- interstitial oxygen in amorphous InGaZnO4, at a site where it rests at charge 0 as a peroxide ion, with O bonded to Ga at 1.98 Å, Zn at 2.23 Å, In at 2.25 Å, and O bonded to Ga at 1.97 Å, Zn at 2.43 Å: HISS (remark: a learned potential made the glass; not checked against measurements, and a related check on crystals missed; one site in one model) (0/2-) level's depth below the conduction band minimum 1.79 eV, (0/2-) level relative to the valence band maximum 1.60 eV